PBE0-D3(BJ)/SMD//B3LYP-D4 gives aqueous Al-As scission with HCl as the etching species (AlCl2(H2O)-AsH2 cluster for AlAs) (3 additional explicit water molecules, 1 M preassociated etchant, direct pathway without an adduct, not the lowest pathway found) (remark: this method missed its lab check; the metal has fewer neighbors than in many solids, so may react far more easily than its film; the metal may hold too few waters; ωB97M-V's barriers on metals are below measured ones) a Gibbs energy of activation at 25 °C taken as the largest increase from the reactants or any preceding minimum of 52.1 kJ mol⁻¹.